Simulation summary

Mn substituting for Ru in RuO2 in P42/mnm (1 in 8) was studied in r2SCAN+rVV10 (remark: doubtful: the cells may be in different spin or electronic states, so their differences needn't come from the stated change), where its density of states within about 0.4 eV of the Fermi level equals 0.429 states/eV per atom and its net spin moment of the cell equals 1.003 μB.

Ga-site In (site 2 of 3) in Zr<sub>2</sub>RuGa<sub>8</sub> in P4/mmm, no. 123 (1/32 substitution) was studied in HSE06, where its density of states within about 0.4 eV of the Fermi level equals 0.317 states/eV per atom.

A neutral vacant Nb site in Nb<sub>2</sub>Pd<sub>9</sub>Zn in P4/mmm, no. 123 (24-site supercell) was studied in BEEF-vdW, where its density of states within about 0.4 eV of the Fermi level equals 0.674 states/eV per atom.

Within PBEsol, In substituting for Pt in WPt2 in Immm (5.56% In) is found to have a density of states within about 0.4 eV of the Fermi level of 0.530 states/eV per atom.

Within r2SCAN+rVV10, Ti8ZnSb2 in C2/m is found to have a density of states within about 0.4 eV of the Fermi level of 1.032 states/eV per atom.

Within HISS, ScNiGa2 in Cmcm is found to have a density of states within about 0.4 eV of the Fermi level of 0.293 states/eV per atom.

Ru substituting for Ir in CrIr3 in Pm-3m (1 in 24) was studied in PBEsol, where its density of states within about 0.4 eV of the Fermi level equals 0.774 states/eV per atom, its spin polarisation near the Fermi level equals 34.21 %, its net spin moment of the cell equals 8.979 μB and its largest spin moment on one atom equals 1.610 μB.

Ge-site As (site 1 of 2) in Si<sub>3</sub>CGe<sub>2</sub> in P3m1, no. 156 (1/8 substitution) was studied in LDA, where its density of states within about 0.4 eV of the Fermi level equals 0.144 states/eV per atom.